Relaxed structures from a DFT study of Mg on Si's site at the perfect screw dislocation in SiC (F-43m)

They can include metastable forms and reference structures, such as a clean host or a free molecule. Learned potentials proposed many of the starting structures, and made any amorphous part.

The defect in the dipole's cell (C288MgSi287, charge +2, net moment 1.9 μB), relaxed in r2SCAN:
576
Lattice="16.3671 -15.1168 1.5399 15.8743 15.1168 -1.5401 0 0 12.3218" pbc="T T T"
Si 23.153 7.875 -0.76
C 10.64 7.189 -0.561
C 21.357 7.283 -0.609
Si 10.642 5.304 -0.512
Si 12.421 7.83 -0.459
Si 19.55 10.426 -0.468
C 14.233 4.71 -0.379
C 19.577 4.766 -0.45
Si 16.006 5.36 -0.378
C 15.998 7.246 -0.412
Si 17.777 7.893 -0.446
C 12.417 9.718 -0.429
C 17.769 9.781 -0.402
Si 14.192 10.366 -0.364
Si 14.259 2.824 -0.267
C 14.171 12.252 -0.252
Si 15.936 12.91 -0.224
Si 17.866 0.347 -0.026
Si 31.344 0.307 0.017
C 15.882 14.796 -0.029
C 10.921 -0.391 0.052
C 21.492 -0.278 0.094
Si 4.424 0.368 0.067
C 19.789 -2.8 0.337
Si 10.876 -2.278 0.298
C 4.375 2.248 0.3
Si 27.693 2.791 0.31
Si 21.572 -2.185 0.42
C 25.901 2.13 0.384
C 9.127 -2.989 0.523
Si 6.148 2.866 0.508
Si 9.095 -4.815 0.597
C 6.143 4.753 0.589
C 23.396 -5.348 0.682
Si 24.066 5.348 0.676
C 24.065 7.233 0.725
C 7.284 -5.36 0.834
Si 7.937 5.335 0.823
C 7.942 7.226 0.78
Si 25.182 -4.755 0.918
C 22.257 4.784 0.874
Si 9.736 7.822 0.934
C 25.153 -2.81 1.002
Si 22.25 2.92 0.959
Si 20.461 7.908 0.973
C 20.459 9.798 1.027
Si 5.423 -2.136 1.139
C 8.271 -0.461 1.123
C 9.804 2.144 1.08
C 11.551 4.684 1.072
Si 13.329 5.327 1.137
Si 18.68 5.387 1.103
C 13.32 7.215 1.098
C 18.678 7.272 1.076
Si 15.098 7.861 1.13
Si 11.518 10.343 1.096
C 3.651 -2.798 1.198
Si 26.952 -2.249 1.222
C 20.488 2.246 1.207
Si 11.574 2.796 1.184
C 16.906 4.738 1.171
C 15.088 9.749 1.167
Si 16.864 10.398 1.165
C 15.161 2.195 1.31
Si 16.924 2.853 1.285
C 16.837 12.285 1.281
C 26.838 -0.369 1.459
C 18.744 -0.294 1.545
Si 1.754 0.339 1.547
Si 9.947 0.267 1.466
Si 15.22 0.309 1.519
Si 28.661 0.286 1.544
Si 20.481 0.364 1.533
C 5.319 -0.256 1.576
C 13.47 -0.35 1.562
C 15.41 -12.923 1.745
Si 17.178 -12.267 1.77
C 17.081 -2.835 1.778
Si 13.516 -2.235 1.753
Si 18.846 -2.182 1.809
C 28.598 2.164 1.8
Si 3.476 2.873 1.842
C 17.154 -10.381 1.88
Si 13.578 -9.791 1.911
Si 18.93 -9.738 1.944
Si 15.345 -7.258 1.921
C 15.333 -5.371 1.887
Si 17.107 -4.725 1.891
C 11.753 -2.887 1.854
C 11.795 -10.437 1.97
C 13.566 -7.904 1.953
C 18.923 -7.85 1.974
C 20.701 -5.327 2.033
Si 11.763 -4.771 1.958
Si 8.181 -2.248 2.009
Si 9.986 -7.283 2.114
Si 20.706 -7.219 2.074
C 9.984 -5.406 2.118
C 22.492 -2.807 2.09
Si 6.999 0.444 2.106
C 7.054 2.308 2.101
Si 24.982 2.811 2.066
C 24.997 4.705 2.141
Si 22.49 -4.721 2.168
Si 23.156 7.877 2.32
Si 6.377 -4.695 2.437
C 23.21 2.376 2.391
C 8.858 4.696 2.436
C 26.104 -5.41 2.473
C 6.386 -2.793 2.537
Si 8.86 2.803 2.5
Si 21.364 5.385 2.474
C 10.635 7.205 2.52
C 21.363 7.271 2.475
Si 24.279 -2.322 2.603
Mg 23.06 0.348 2.571
C 19.58 4.761 2.632
Si 10.644 5.313 2.568
Si 12.419 7.836 2.62
Si 17.775 7.89 2.634
C 12.41 9.725 2.65
Si 19.548 10.419 2.612
C 27.871 -2.884 2.743
Si 19.587 2.878 2.749
C 14.229 4.704 2.701
Si 16.004 5.356 2.703
C 15.996 7.243 2.668
C 17.767 9.777 2.677
Si 14.188 10.37 2.716
Si 2.729 -2.176 2.803
Si 29.641 -2.234 2.843
C 12.479 2.16 2.787
C 17.824 2.225 2.844
Si 14.251 2.816 2.814
C 14.164 12.258 2.829
Si 15.932 12.913 2.857
C 29.596 -0.347 3.032
C 10.73 -0.375 3.138
C 21.244 -0.367 3.097
C 2.632 -0.293 3.055
C 16.118 -0.323 3.087
Si 12.531 0.279 3.052
Si 17.861 0.336 3.06
Si 26.11 0.281 3.144
Si 31.351 0.309 3.077
Si 4.367 0.359 3.139
C 15.87 14.799 3.055
C 18.077 -12.892 3.29
Si 14.504 -12.299 3.317
C 14.415 -2.866 3.309
Si 16.175 -2.21 3.283
C 14.476 -10.413 3.429
Si 16.253 -9.765 3.428
Si 14.436 -4.752 3.419
C 19.737 -2.843 3.416
Si 10.832 -2.251 3.379
C 4.373 2.249 3.381
Si 27.705 2.802 3.406
C 19.828 -10.36 3.492
C 16.24 -7.879 3.464
Si 12.671 -7.281 3.511
Si 18.018 -7.238 3.497
C 12.664 -5.399 3.484
C 18.003 -5.353 3.459
Si 19.778 -4.719 3.529
Si 21.491 -2.166 3.485
C 25.925 2.147 3.498
Si 10.901 -9.798 3.557
Si 21.607 -9.732 3.635
C 10.893 -7.92 3.609
C 21.606 -7.85 3.647
C 9.044 -2.82 3.599
C 24.547 -0.599 3.629
Si 6.137 2.921 3.599
Si 9.064 -4.743 3.675
C 6.139 4.781 3.677
Si 24.063 5.335 3.749
Si 23.398 -7.259 3.809
C 23.403 -5.371 3.765
C 24.062 7.225 3.803
C 7.279 -5.347 3.915
Si 7.941 5.34 3.906
C 7.943 7.228 3.865
Si 25.217 -4.843 3.998
Si 22.277 2.839 4.021
C 22.267 4.737 3.974
Si 9.737 7.821 4.035
C 25.255 -3.005 4.095
Si 20.457 7.902 4.052
C 20.452 9.788 4.107
Si 5.424 -2.158 4.218
C 9.785 2.117 4.182
C 11.544 4.674 4.152
Si 13.325 5.323 4.216
Si 18.678 5.383 4.181
C 13.318 7.212 4.176
C 18.675 7.268 4.156
Si 15.097 7.861 4.209
C 15.088 9.749 4.245
Si 11.52 10.336 4.191
Si 16.865 10.399 4.243
C 3.65 -2.81 4.276
Si 27.012 -2.28 4.308
C 20.491 2.233 4.283
Si 11.564 2.78 4.271
C 16.904 4.737 4.251
C 15.16 2.193 4.389
Si 16.922 2.851 4.363
C 16.84 12.288 4.359
C 13.467 -0.355 4.612
C 27.071 -0.388 4.565
C 5.26 -0.292 4.632
Si 1.752 0.34 4.637
Si 15.214 0.306 4.584
Si 20.48 0.342 4.56
Si 28.762 0.287 4.634
Si 6.981 0.417 4.625
C 18.727 -0.298 4.653
Si 9.901 0.242 4.724
C 15.411 -12.922 4.822
Si 17.178 -12.268 4.849
Si 13.509 -2.24 4.822
C 11.747 -2.895 4.912
C 17.069 -2.839 4.865
Si 18.831 -2.185 4.886
C 28.626 2.167 4.882
Si 3.475 2.874 4.926
C 17.154 -10.383 4.959
Si 13.579 -9.788 4.995
Si 18.93 -9.74 5.025
C 13.566 -7.903 5.037
Si 15.344 -7.259 5.004
C 15.33 -5.372 4.971
Si 11.759 -4.777 5.027
Si 17.103 -4.727 4.973
C 11.799 -10.432 5.057
C 18.921 -7.855 5.054
C 20.695 -5.34 5.109
C 22.479 -2.838 5.134
Si 9.982 -7.289 5.176
Si 20.703 -7.226 5.154
C 9.979 -5.41 5.167
Si 22.481 -4.727 5.237
C 24.424 -0.512 5.182
C 7.043 2.239 5.159
Si 24.965 2.797 5.158
C 24.97 4.688 5.226
Si 8.175 -2.301 5.266
Si 23.152 7.869 5.399
Si 6.366 -4.71 5.525
Si 24.286 -2.342 5.525
C 23.168 2.216 5.548
C 8.849 4.688 5.515
Si 21.359 5.388 5.543
C 26.105 -5.412 5.59
C 6.367 -2.823 5.638
C 8.264 -0.472 5.609
Si 8.839 2.795 5.579
Si 10.642 5.302 5.649
C 10.64 7.187 5.601
C 21.36 7.269 5.551
C 19.579 4.757 5.709
C 15.997 7.246 5.749
Si 12.422 7.829 5.702
Si 17.775 7.893 5.713
C 12.418 9.715 5.733
Si 19.549 10.425 5.691
Si 19.588 2.874 5.815
C 14.232 4.709 5.782
Si 16.005 5.359 5.782
C 17.768 9.781 5.758
Si 14.193 10.365 5.798
C 27.877 -2.896 5.851
Si 2.733 -2.17 5.881
Si 29.643 -2.238 5.939
C 12.497 2.164 5.869
C 17.822 2.225 5.925
Si 14.258 2.823 5.894
C 14.175 12.252 5.911
Si 15.938 12.911 5.938
C 2.662 -0.285 6.14
C 21.377 -0.301 6.143
Si 26.052 0.245 6.054
Si 12.615 0.28 6.131
Si 17.842 0.339 6.138
Si 23.097 0.405 6.11
C 15.884 14.797 6.135
C 10.922 -0.392 6.215
C 29.606 -0.352 6.15
C 16.095 -0.322 6.176
Si 31.353 0.309 6.178
Si 4.424 0.369 6.227
C 18.075 -12.891 6.371
Si 14.516 -12.291 6.399
C 14.402 -2.863 6.392
Si 16.165 -2.209 6.364
C 14.484 -10.408 6.51
Si 16.258 -9.76 6.509
C 16.245 -7.875 6.544
C 18.011 -5.344 6.538
Si 14.429 -4.75 6.5
C 19.763 -2.817 6.489
Si 10.875 -2.28 6.46
Si 21.533 -2.17 6.549
C 4.375 2.248 6.461
Si 27.696 2.787 6.476
C 19.828 -10.358 6.575
Si 10.888 -9.803 6.639
Si 12.663 -7.281 6.592
Si 18.023 -7.232 6.577
C 12.653 -5.395 6.566
Si 19.789 -4.706 6.604
C 25.91 2.118 6.559
Si 21.607 -9.724 6.726
C 10.879 -7.914 6.69
C 21.608 -7.842 6.732
C 9.126 -2.991 6.685
Si 6.148 2.866 6.669
C 23.401 -5.352 6.844
Si 9.093 -4.818 6.758
C 6.144 4.753 6.75
Si 24.064 5.349 6.833
Si 23.401 -7.247 6.891
C 7.942 7.226 6.942
C 24.064 7.233 6.886
C 7.283 -5.364 6.994
Si 7.938 5.335 6.985
Si 25.189 -4.761 7.086
Si 22.255 2.923 7.109
C 22.261 4.781 7.05
Si 9.737 7.822 7.099
Si 20.46 7.909 7.129
C 25.173 -2.836 7.168
C 9.804 2.144 7.241
C 11.55 4.684 7.233
C 18.677 7.273 7.234
C 20.459 9.799 7.184
Si 5.423 -2.136 7.3
C 8.271 -0.462 7.284
Si 11.574 2.796 7.345
C 16.905 4.74 7.331
Si 13.328 5.327 7.298
Si 18.679 5.387 7.257
C 13.32 7.214 7.259
Si 15.098 7.862 7.291
C 15.088 9.748 7.329
Si 11.519 10.339 7.26
Si 16.864 10.398 7.326
C 3.65 -2.798 7.358
Si 26.965 -2.257 7.383
C 20.491 2.253 7.364
Si 16.922 2.855 7.442
C 16.837 12.285 7.443
C 15.161 2.196 7.473
C 26.874 -0.377 7.624
Si 9.947 0.267 7.628
Si 20.484 0.37 7.62
C 13.47 -0.35 7.73
C 5.319 -0.256 7.737
C 18.756 -0.293 7.718
Si 1.756 0.34 7.709
Si 15.217 0.31 7.687
Si 28.674 0.282 7.705
C 15.415 -12.921 7.906
Si 17.18 -12.265 7.931
C 17.081 -2.833 7.941
Si 13.515 -2.236 7.917
C 17.156 -10.379 8.041
C 15.333 -5.37 8.049
C 11.752 -2.888 8.018
Si 18.844 -2.18 7.96
C 28.608 2.163 7.961
Si 3.477 2.875 8.003
C 11.794 -10.44 8.133
Si 13.577 -9.791 8.073
Si 18.932 -9.735 8.105
C 13.566 -7.905 8.115
C 18.925 -7.847 8.134
Si 15.345 -7.257 8.083
Si 11.762 -4.772 8.12
Si 17.107 -4.722 8.051
Si 20.708 -7.213 8.234
C 20.705 -5.32 8.189
C 22.507 -2.795 8.231
Si 8.181 -2.248 8.17
Si 24.989 2.815 8.228
Si 9.984 -7.284 8.275
C 9.984 -5.407 8.279
Si 22.495 -4.704 8.321
Si 6.998 0.444 8.267
C 7.054 2.308 8.262
C 24.982 4.701 8.303
Si 23.156 7.885 8.479
C 26.106 -5.413 8.64
Si 6.376 -4.694 8.596
Si 23.139 0.449 8.595
C 23.177 2.313 8.606
C 8.858 4.696 8.597
Si 21.357 5.409 8.627
C 21.361 7.285 8.634
C 6.385 -2.793 8.697
Si 24.305 -2.267 8.741
Si 8.86 2.804 8.662
Si 10.644 5.314 8.73
C 10.636 7.205 8.683
C 19.579 4.77 8.789
C 15.997 7.243 8.829
Si 12.419 7.836 8.783
Si 17.775 7.891 8.794
C 12.41 9.724 8.814
C 17.768 9.777 8.838
Si 19.548 10.421 8.771
C 27.876 -2.89 8.907
C 12.479 2.161 8.948
Si 19.581 2.893 8.891
C 14.229 4.705 8.863
Si 16.003 5.357 8.863
Si 14.188 10.369 8.879
Si 2.729 -2.175 8.963
Si 29.643 -2.237 9.006
C 17.827 2.231 9.004
Si 14.251 2.818 8.976
C 14.162 12.257 8.993
Si 15.93 12.912 9.02
C 2.632 -0.292 9.217
C 29.597 -0.35 9.198
C 21.467 -0.247 9.21
Si 12.53 0.281 9.215
Si 17.876 0.348 9.215
Si 31.351 0.309 9.241
C 15.868 14.798 9.219
C 10.729 -0.374 9.3
C 16.136 -0.318 9.258
Si 26.097 0.276 9.275
Si 4.367 0.36 9.301
Si 16.184 -2.206 9.447
C 18.078 -12.89 9.451
Si 14.509 -12.297 9.478
C 14.422 -2.863 9.473
Si 10.833 -2.25 9.54
C 4.372 2.25 9.542
C 14.48 -10.41 9.59
Si 16.257 -9.76 9.588
C 16.246 -7.872 9.624
C 12.666 -5.397 9.645
C 18.016 -5.336 9.618
Si 14.439 -4.749 9.58
C 19.773 -2.799 9.567
Si 21.541 -2.148 9.627
C 24.423 -0.463 9.578
C 25.935 2.151 9.65
Si 27.71 2.805 9.561
C 19.829 -10.358 9.653
Si 10.898 -9.801 9.717
Si 12.671 -7.281 9.672
Si 18.025 -7.228 9.657
Si 19.795 -4.697 9.683
Si 21.608 -9.729 9.795
C 10.89 -7.922 9.77
C 21.607 -7.846 9.807
Si 9.065 -4.74 9.835
C 9.044 -2.818 9.76
Si 6.137 2.923 9.759
C 6.139 4.783 9.837
C 23.404 -5.364 9.922
Si 24.064 5.356 9.909
Si 23.399 -7.253 9.967
C 7.943 7.231 10.025
C 24.064 7.238 9.962
C 7.279 -5.342 10.075
C 22.261 4.785 10.129
Si 7.941 5.343 10.066
Si 25.215 -4.825 10.158
C 25.246 -2.991 10.235
Si 22.252 2.928 10.159
Si 9.736 7.825 10.195
Si 20.456 7.911 10.213
C 9.785 2.118 10.343
C 11.545 4.675 10.313
Si 18.677 5.388 10.342
C 13.319 7.213 10.338
C 18.675 7.271 10.316
C 20.452 9.794 10.268
C 3.651 -2.809 10.437
Si 5.424 -2.157 10.378
C 20.492 2.278 10.439
Si 11.564 2.782 10.432
C 16.905 4.739 10.411
Si 13.326 5.324 10.378
Si 15.098 7.861 10.37
C 15.089 9.749 10.407
Si 11.515 10.339 10.352
Si 16.866 10.399 10.405
Si 26.999 -2.283 10.46
C 15.162 2.196 10.549
Si 16.923 2.856 10.523
C 16.84 12.287 10.52
C 27.043 -0.388 10.705
Si 15.219 0.31 10.745
Si 20.525 0.42 10.659
C 13.472 -0.352 10.773
C 5.26 -0.291 10.793
C 18.808 -0.284 10.809
Si 1.751 0.339 10.799
Si 28.745 0.282 10.789
Si 6.981 0.418 10.786
Si 9.9 0.243 10.885
C 15.414 -12.922 10.983
Si 17.18 -12.267 11.01
C 17.096 -2.825 11.026
Si 13.514 -2.237 10.983
C 28.623 2.166 11.041
C 17.156 -10.38 11.12
C 15.34 -5.365 11.131
Si 17.115 -4.717 11.134
C 11.75 -2.892 11.073
Si 18.865 -2.176 11.05
Si 3.475 2.874 11.086
C 11.802 -10.428 11.216
Si 13.582 -9.784 11.155
Si 18.931 -9.737 11.185
C 13.57 -7.899 11.197
C 18.924 -7.849 11.214
Si 15.349 -7.253 11.164
Si 11.762 -4.774 11.187
Si 9.984 -7.282 11.336
Si 20.705 -7.219 11.313
C 9.982 -5.405 11.328
C 20.699 -5.328 11.268
C 22.485 -2.823 11.294
C 24.39 -0.477 11.255
C 7.043 2.24 11.32
Si 24.991 2.82 11.285
Si 22.485 -4.721 11.393
Si 8.175 -2.299 11.427
C 24.973 4.701 11.38
Si 24.286 -2.313 11.644
C 23.161 2.285 11.647
C 26.101 -5.407 11.749
Si 6.367 -4.707 11.686
Si 8.839 2.796 11.74
C 8.849 4.689 11.675
Si 21.353 5.41 11.708
C 6.367 -2.82 11.8
C 8.263 -0.47 11.771
Si 22.994 0.501 11.801
C 27.864 -2.891 12.011
Si 2.734 -2.17 12.042
C 12.497 2.165 12.029
Si 19.583 2.887 11.989
Si 29.634 -2.239 12.099
C 17.824 2.229 12.083
Si 26.04 0.269 12.188
C 29.59 -0.352 12.309
C 2.662 -0.286 12.301
C 16.114 -0.318 12.325
Si 12.615 0.281 12.29
C 18.075 -12.891 12.533
C 14.411 -2.858 12.55
Si 16.176 -2.205 12.524
Si 14.515 -12.292 12.559
C 14.484 -10.408 12.67
C 19.828 -10.357 12.735
Si 16.259 -9.759 12.668
C 16.248 -7.872 12.705
Si 18.026 -7.229 12.738
C 12.657 -5.391 12.725
C 18.019 -5.337 12.7
Si 14.434 -4.747 12.66
Si 10.893 -9.795 12.797
C 10.882 -7.908 12.85
Si 12.667 -7.277 12.752
Si 19.798 -4.701 12.768
Si 21.607 -9.724 12.886
C 21.607 -7.84 12.891
Si 23.4 -7.247 13.05
